| formula | space group | system | theory | result |
|---|---|---|---|---|
| monoclinic NiP2 | C2/c, monoclinic | +0.8% isotropic strain within the (100) plane | DFT-PBEsol | lowest optical phonon at the zone centre (negative if imaginary) 100.5 cm⁻¹ |
| CuTlSSe | Pmm2 | - | PET-MAD-S 1.6 (machine-learned potential) | lowest optical phonon at the zone centre (negative if imaginary) 45.33 cm⁻¹ |
| PtSe2 | - | atomically thin sheet, in-plane ε_xx = ε_yy = +1% | GFN1-xTB (tight binding) | lowest optical phonon at the zone centre (negative if imaginary) 145.5 cm⁻¹ |
| ordered Sc0.125In0.5Al0.375N | Pm, monoclinic | - | PET-OMAD-S+D3(BJ) (machine-learned potential) | lowest optical phonon at the zone centre (negative if imaginary) 65.44 cm⁻¹ |
| t-HfO2 | - | +2% [001] uniaxial strain, lateral dimensions fixed | PET-OMAD-S (machine-learned potential) | lowest optical phonon at the zone centre (negative if imaginary) 64.61 cm⁻¹ |
| LiIn3O2 | R-3m | - | DFT-PBEsol | lowest optical phonon at the zone centre (negative if imaginary) -70.70 cm⁻¹ |
| ordered GeS0.5Se0.5 | - | atomically thin sheet, in-plane ε_xx = ε_yy = +2% | DFT-PBEsol | lowest optical phonon at the zone centre (negative if imaginary) 74.32 cm⁻¹ |
| double perovskite Ba2ScNbO6 | - | - | DFT-PBEsol | lowest optical phonon at the zone centre (negative if imaginary) 85.49 cm⁻¹; mean electronic relative permittivity 5.253; long-wavelength refractive index (mean over directions) 2.292; birefringence (extraordinary less ordinary index) 0.000 |
| HfAg | P4/nmm | - | DFT-r2SCAN | lowest optical phonon at the zone centre (negative if imaginary) 118.1 cm⁻¹ |
| C | - | atomically thin sheet, in-plane ε_xx = ε_yy = +3.2% | PET-OMat-S (machine-learned potential) | lowest optical phonon at the zone centre (negative if imaginary) 868.7 cm⁻¹ |
| ordered HgS0.5Se0.5 | P3m1, trigonal | -2.4% isotropic strain within the (0001) plane | Stillinger-Weber (force field) | lowest optical phonon at the zone centre (negative if imaginary) 49.74 cm⁻¹ |
| TiO2 | P42/nmc, tetragonal | - | PET-OMat-S (machine-learned potential) | lowest optical phonon at the zone centre (negative if imaginary) -62.58 cm⁻¹ |
| MgScAgTl | F-43m, cubic | - | DFT-PBE | lowest optical phonon at the zone centre (negative if imaginary) 77.44 cm⁻¹ |
| Cd2HgS3 | I-4m2, tetragonal | - | DFT-r2SCAN | lowest optical phonon at the zone centre (negative if imaginary) 29.41 cm⁻¹ |
| Li2TaNbO6 | R-3 | - | vdW-DF-C09 | lowest optical phonon at the zone centre (negative if imaginary) -82.00 cm⁻¹ |
| TiWCo4 | R-3m, rhombohedral | - | MACE-MPA-0 (machine-learned potential) | lowest optical phonon at the zone centre (negative if imaginary) 68.39 cm⁻¹ |
| NiSi2 | Fm-3m, cubic | (001)-plane biaxial strain: +3%, cell clamped out of plane | DFT-PBE | lowest optical phonon at the zone centre (negative if imaginary) 259.9 cm⁻¹ |
| Ag2CO3 | P21/m, monoclinic | - | DFT-PBEsol | lowest optical phonon at the zone centre (negative if imaginary) 17.30 cm⁻¹ |
| GaVO4 | I-4m2, tetragonal | - | DFT-PBE | lowest optical phonon at the zone centre (negative if imaginary) -352.6 cm⁻¹ |
| CdCN2 | R-3m, rhombohedral | - | optB88-vdW | lowest optical phonon at the zone centre (negative if imaginary) 203.2 cm⁻¹ |
| AgCu2Al | Fm-3m, cubic | - | DFT-PBEsol | lowest optical phonon at the zone centre (negative if imaginary) 148.4 cm⁻¹ |
| Ti7NiSi8 | Pm, monoclinic | - | SevenNet-l3i5 (machine-learned potential) | lowest optical phonon at the zone centre (negative if imaginary) 103.6 cm⁻¹ |
| α-NaH2N | Fddd | +3% uniaxial strain along [001] | DFT-PBEsol | lowest optical phonon at the zone centre (negative if imaginary) -48.17 cm⁻¹; mean electronic relative permittivity 2.612; long-wavelength refractive index (mean over directions) 1.616 |
| ordered CuIn0.5Ga0.5O2 | P-3m1, trigonal | - | SevenNet-0+D3(BJ) (machine-learned potential) | lowest optical phonon at the zone centre (negative if imaginary) 29.63 cm⁻¹ |
| Ni3Si | Pm-3m | - | DFT-PBE | lowest optical phonon at the zone centre (negative if imaginary) 195.0 cm⁻¹ |
| Li2PbNAs | P4/mmm | +1% biaxial strain in the (001) plane, other dimensions held | DFT-PBE | lowest optical phonon at the zone centre (negative if imaginary) -26.80 cm⁻¹ |
| Ti3Sn | Fm-3m, cubic | - | PET-OMat-S (machine-learned potential) | lowest optical phonon at the zone centre (negative if imaginary) 158.5 cm⁻¹ |
| W4AlC3 | P63/mmc, hexagonal | - | MACE-MPA-0 (machine-learned potential) | lowest optical phonon at the zone centre (negative if imaginary) 34.55 cm⁻¹ |
| wurtzite GaP | P63mc, hexagonal | - | GFN1-xTB (tight binding) | lowest optical phonon at the zone centre (negative if imaginary) 71.97 cm⁻¹ |
| NaBiZr2O6 | P4mm, tetragonal | - | DFT-PBE | lowest optical phonon at the zone centre (negative if imaginary) -52.81 cm⁻¹; mean electronic relative permittivity 4.862; long-wavelength refractive index (mean over directions) 2.205; birefringence (extraordinary less ordinary index) -0.025 |
| NbSiC2 | P63mc, hexagonal | - | PET-OMat-S (machine-learned potential) | lowest optical phonon at the zone centre (negative if imaginary) 65.15 cm⁻¹ |
| L12 Au3Ni | Pm-3m, cubic | - | DFT-PBE | lowest optical phonon at the zone centre (negative if imaginary) 81.80 cm⁻¹ |